Simulation summary

1. ordered GeS₀.₂₅Se₀.₇₅, boron-for-germanium substitution (site 3 of 4) in a sheet, 1/16 substitution: LDA (remark: doubtful) net spin magnetisation per cell 0.382 μ_B, highest spin moment of any atom 0.021 μ_B
2. 1T-SnS₂, beryllium-for-tin substitution, 1/9 substitution: rVV10 (remark: doubtful) net spin magnetisation per cell 0.105 μ_B, highest spin moment of any atom 0.012 μ_B
3. CaF2 (space group Fm-3m), Zr substituting for Ca, 1 in 8: PBEsol net spin magnetisation per cell 2 μ_B, highest spin moment of any atom 1.051 μ_B
4. cubic AgBC₄N₄ (space group #215), molybdenum-for-silver substitution, 1/4 substitution: vdW-DF-cx net spin magnetisation per cell 1 μ_B, highest spin moment of any atom 0.488 μ_B
5. NiO₂, chlorine-for-oxygen substitution in a sheet, 1/24 substitution: AM05 net spin magnetisation per cell 1 μ_B, highest spin moment of any atom 0.174 μ_B
6. orthorhombic La₃ScO₆ (space group #38), fluorine-for-oxygen substitution (next to 2 Sc), 1/18 substitution: r2SCAN net spin magnetisation per cell 1 μ_B, highest spin moment of any atom 0.093 μ_B
7. LiVN2 (space group I-42d), neutral V-on-Li antisite, 40-atom cell: HLE17 net spin magnetisation per cell 0.003 μ_B, highest spin moment of any atom 1.752 μ_B
8. rhombohedral Ca₃RuO₆ (space group #148), sulfur-for-oxygen substitution (site 2 of 2), 1/24 substitution: r2SCAN+rVV10 net spin magnetisation per cell 8 μ_B, highest spin moment of any atom 1.446 μ_B
9. cubic LaNiBi (space group #216), neutral bismuth vacancy, supercell of 24 atoms: r2SCAN (remark: doubtful) net spin magnetisation per cell 0.918 μ_B
10. trigonal InSbCl₆ (space group #149), neutral interstitial chlorine, supercell of 24 atoms: mBEEF net spin magnetisation per cell 1 μ_B, highest spin moment of any atom 0.433 μ_B
11. cubic Fe₃Ge (space group #221), ruthenium-for-iron substitution, 1/24 substitution: PBEsol (remark: doubtful) net spin magnetisation per cell 49.4 μ_B
12. tetragonal NaGaGeO₄ (space group #82), tin-for-gallium substitution, 1/5 substitution: WC (remark: doubtful: the moment doesn't fit the electron count, so bands are partly filled on this k-mesh) net spin magnetisation per cell 0.842 μ_B, highest spin moment of any atom 0.146 μ_B